DFT results

DFT (r2SCAN) gives Na4CrNp3N8 (C2/m) a Np–N nearest-neighbor distance of 2.03 angstrom, a Cr–N nearest-neighbor distance of 2.17 angstrom and a Na–N nearest-neighbor distance of 2.55 angstrom.